{"compound": "otherwise H-passivated Ge(001)-2×1 surface", "system": "reaction Si2H5* + H* → SiH2* + SiH4(g) (elimination from an adsorbed fragment; the group's SiH3 leaves with the other site's H, and its Si atom bonds to that site) at neighbouring atoms of two dimers in one row (Ge-Si2H5 and Ge-H), A = 2.56 nm² per surface cell", "method": "transition-state theory on r2SCAN+rVV10", "remark": "not checked against measurements; a lower path may exist", "log₁₀ of the first-order rate constant for barrier crossing at 300 °C, in s⁻¹": -7.9, "log₁₀ of the first-order rate constant for barrier crossing at 400 °C, in s⁻¹": -4.6, "log₁₀ of the first-order rate constant for barrier crossing at 500 °C, in s⁻¹": -2.2}
{"compound": "AlN(101̄0) terminated by Al–NH₂ and N–H groups (one per surface Al and N, respectively)", "system": "reaction N-AlMeCl* + NH2 → N-AlCl(NH2)* + Me (ligand's substitution by a radical; following N-H* + AlMe2Cl → N-AlMeCl* + CH4; the grafted Al is bonded to one N and one NH2 of the surface), in-plane supercell area of 0.93 nm²", "method": "transition-state theory on rev-vdW-DF2//r2SCAN+rVV10", "remark": "not checked against measurements", "common logarithm of the rate coefficient in s⁻¹ for reaction from the adsorbed state at T = 300 °C": 3.5, "common logarithm of the rate coefficient in s⁻¹ for reaction from the adsorbed state at T = 400 °C": 4.5}
{"compound": "α-cristobalite SiO2(101) with 4.9 single silanols per nm²", "system": "reaction O-SiH2(NMe2)* + H2O → O-SiH2(OH)* + HNMe2 (co-reactant's ligand exchange; following O-H* + SiH2(NMe2)2 → O-SiH2(NMe2)* + HNMe2; the grafted Si is bonded to one O of the surface), 1.63 nm² cell", "method": "transition-state theory on HSE06-D3(BJ)//r2SCAN+rVV10 with a ωB97M-V cluster correction", "remark": "r2SCAN+rVV10 missed its lab check on barriers", "common logarithm of the rate coefficient in s⁻¹ for reaction from the adsorbed state at T = 300 °C": 5.3, "common logarithm of the rate coefficient in s⁻¹ for reaction from the adsorbed state at T = 400 °C": 6.2}
{"compound": "bare Ta(110)", "system": "reaction OMe* + H* → MeOH (ligand's removal by adsorbed hydrogen; following MeOH → OMe* + H*), 1.23 nm² cell", "method": "transition-state theory on rev-vdW-DF2//r2SCAN+rVV10", "remark": "not checked against measurements; the products lie above the transition state", "log₁₀ of the first-order rate constant for barrier crossing at 100 °C, in s⁻¹": -19.9, "log₁₀ of the first-order rate constant for barrier crossing at 200 °C, in s⁻¹": -12.8, "log₁₀ of the first-order rate constant for barrier crossing at 300 °C, in s⁻¹": -8.2, "log₁₀ of the first-order rate constant for barrier crossing at 400 °C, in s⁻¹": -5.0}